Calculated properties

Ag₂CdGeSe₃Te [Cm]
functional: optB88-vdW
remark: doubtful: it includes the strain energy of another functional's geometry
heat of formation: -0.2 eV/atom

Ag₂I₄BrCl [Pm]
functional: HSE06
heat of formation: -0.4 eV/atom

LiVC₂O₆ [R3̄]
functional: r²SCAN
heat of formation: -2.0 eV/atom

Ru12Al2Ge [I4/m]
functional: PET-OMat-S (machine-learned potential)
heat of formation: 0.0 eV/atom

Sc₃IrRhGa [I4/mmm]
functional: GAM
heat of formation: -0.8 eV/atom

CrRh [Pmma]
functional: MACE-MPA-0 (machine-learned potential)
heat of formation: -0.1 eV/atom

NaHgF₃ [R3c]
functional: GGA-PBEsol
heat of formation: -2.0 eV/atom

RaIrPtO6 [P-31c]
functional: GGA-PBEsol
heat of formation: -1.2 eV/atom

Ta₆PdPt [Pm3̄]
functional: LDA
remark: doubtful: it includes the strain energy of another functional's geometry
heat of formation: -0.3 eV/atom

Ag₄SnSb [P4mm]
functional: r²SCAN
heat of formation: 0.1 eV/atom

Cs₂KRuC₆N₆ [Fm3̄m]
functional: SCAN+rVV10
remark: doubtful: it includes the strain energy of another functional's geometry
heat of formation: -0.2 eV/atom

Mo₂Cu₃Ni₃ [P6̄m2]
functional: r²SCAN
heat of formation: 0.2 eV/atom

Sn3Si5 [Pmm2]
functional: r²SCAN+rVV10
remark: doubtful: it includes the strain energy of another functional's geometry
heat of formation: 0.2 eV/atom

InSnSb [R3m]
functional: HSE06
remark: doubtful: it includes the strain energy of another functional's geometry
heat of formation: 0.0 eV/atom

BiAgSeTe [R3̄m]
functional: GGA-PBEsol
heat of formation: -0.2 eV/atom

Na₂Zn₇Al [P4̄m2]
functional: HSE06
heat of formation: 0.1 eV/atom

KRhS₂ [R3m]
functional: GGA-PBEsol
heat of formation: -0.8 eV/atom

Mo₂TaS₆ [C2/m]
functional: HSE06
remark: doubtful: it includes the strain energy of another functional's geometry
heat of formation: -0.9 eV/atom

Y₈CoAg₂ [C2/m]
functional: GGA-PBEsol
heat of formation: -0.1 eV/atom

Cu₂CdSiO₂Te₂ [C2]
functional: SevenNet-0 (machine-learned potential)
heat of formation: -0.7 eV/atom

LaNiO3 [Imma]
functional: GGA-PBEsol
heat of formation: -2.3 eV/atom

Zn₈S₆TeSe [Pm]
functional: WC
remark: doubtful: it includes the strain energy of another functional's geometry
heat of formation: -0.8 eV/atom

NbCoNO [P4/nmm]
functional: BEEF-vdW
heat of formation: -0.7 eV/atom

SrCa₃Pt₂Pd [R3̄m], R3̄m site ordering, fraction of unlike pairs = 50%
functional: HSE06
remark: doubtful: it includes the strain energy of another functional's geometry
heat of formation: -0.8 eV/atom

Cs₂InCl₅ [P4/mmm]
functional: HSE06
heat of formation: -1.8 eV/atom

SrPdCuAsSb [P4/nmm]
functional: r²SCAN+SOC
heat of formation: -0.7 eV/atom

CdZr₃O [Cmcm]
functional: r²SCAN+rVV10
heat of formation: -1.3 eV/atom

Co₂Al₂Cu₃ [I4mm]
functional: SOGGA
remark: doubtful: it includes the strain energy of another functional's geometry
heat of formation: -0.2 eV/atom

PbSiP₂ [I4̄2d]
functional: r²SCAN-L
remark: doubtful: it includes the strain energy of another functional's geometry
heat of formation: -0.1 eV/atom

TaTiRu₃Co₃ [P4̄m2]
functional: r²SCAN
heat of formation: -0.1 eV/atom

MgSn₃N [Pm3̄m]
functional: MS0
heat of formation: 0.5 eV/atom

Pd₅Mg [P6̄2m]
functional: HSE06
heat of formation: -0.4 eV/atom